Calculated properties

Task: estimate the r2SCAN+U result for Y2Cu3O6 [#191].
Answer: largest atomic magnetic moment 0.43 μB and magnetisation μ0M 0.00 T

Q: What does r2SCAN+U give for TiV2O6 [#136]?
A: The K0 is 254 GPa.